{"formula": "monoclinic HfO2(001) on amorphous SiO2", "case": "O vacancy (charge +2; 1.8 Å into the monoclinic HfO2 from the interface; nearest its centre are O at 1.5 Å, O at 2.2 Å and Hf at 2.2 Å) in a stack", "xc": "PBEsol on HSE06 geometries", "remark": "atoms' shifts narrowly missed their lab check; one small model of the interface; atoms move off their sites", "defect-induced O 1s core-level binding-energy shift without final-state effects, for an individual atom 2.8 Å from the defect centre [eV]": 0.48, "defect-induced O 1s core-level binding-energy shift without final-state effects, for an individual atom 2.9 Å from the defect centre [eV]": 0.55, "defect-induced O 1s core-level binding-energy shift without final-state effects, for an individual atom 3.0 Å from the defect centre [eV]": 0.60, "initial-state O 1s core-level shift (CLS) in binding energy due to the defect for a single atom at 3.1 Å from its centre (lower in value of 2 inequivalent sites there) [eV]": 0.35, "change in O 1s binding energy on introducing the defect (initial-state model, single atom, higher in value of 2 kinds of site 3.1 Å from the defect centre) [eV]": 0.49, "defect-induced Si 2p core-level binding-energy shift without final-state effects, for an individual atom 3.1 Å from the defect centre [eV]": 1.33}
{"formula": "amorphous HfO2 on an amorphous Al2O3 substrate", "case": "O vacancy (charge 0; 1.0 Å into the amorphous Al2O3 from the interface; nearest its centre are Al at 1.5 Å, Al at 1.7 Å and Hf at 2.0 Å) in a stack", "xc": "PBEsol on HSE06 geometries", "remark": "atoms' shifts narrowly missed their lab check; one small model of the interface", "initial-state O 1s core-electron binding energy shift (ΔCEBE) induced by the defect on one atom lying 3.4 Å from its centre, the 3rd of 3 classes at that radius from highest to lowest value [eV]": -0.21, "defect-induced ΔEB(O 1s) (initial state, one atom 3.4 Å from the defect center, 2nd highest of 3 distinct values there) [eV]": -0.14, "defect-induced initial-state O 1s binding-energy shift for one atom 3.4 Å from the defect center (highest value among 3 site types at that distance) [eV]": -0.02, "defect-induced Al 2p XPS binding energy shift in the initial-state approximation, averaged over 2 atoms located 3.4 Å from the center of the defect [eV]": -0.11}
{"formula": "amorphous Al2O3 on bixbyite In2O3(001)", "case": "O vacancy with added 2 F (charge 0; 0.8 Å into the amorphous Al2O3 from the interface; nearest its centre are F at 0.9 Å, Al at 1.7 Å and F at 1.8 Å) in a stack", "xc": "PBEsol on HSE06 geometries", "remark": "atoms' shifts narrowly missed their lab check; one small model of the interface; includes a wider rearrangement of the stack", "defect-induced O 1s core-level binding-energy shift without final-state effects, for an individual atom 4.2 Å from the defect centre [eV]": 0.39}
{"formula": "amorphous Al2O3 on an amorphous InGaZn4O7 substrate", "case": "O vacancy with added 2 H (charge +2; 1.4 Å into the amorphous Al2O3 from the interface; nearest its centre are Al at 1.3 Å, O at 1.4 Å and O at 1.5 Å) in a stack", "xc": "PBEsol on HSE06 geometries", "remark": "atoms' shifts narrowly missed their lab check; one small model of the interface; includes a wider rearrangement of the stack", "defect-induced O 1s core-level binding-energy shift without final-state effects, for an individual atom 3.8 Å from the defect centre [eV]": 0.85, "defect-induced O 1s core-level binding-energy shift without final-state effects, for an individual atom 4.0 Å from the defect centre [eV]": 0.21, "defect-induced Zn 2p core-level binding-energy shift without final-state effects, for an individual atom 4.2 Å from the defect centre [eV]": 0.41, "defect-induced Al 2p core-level binding-energy shift without final-state effects, for an individual atom 4.5 Å from the defect centre [eV]": 0.71, "defect-induced O 1s core-level binding-energy shift without final-state effects, for an individual atom 5.0 Å from the defect centre [eV]": 0.60, "defect-induced Al 2p core-level binding-energy shift without final-state effects, for an individual atom 5.3 Å from the defect centre [eV]": 0.57}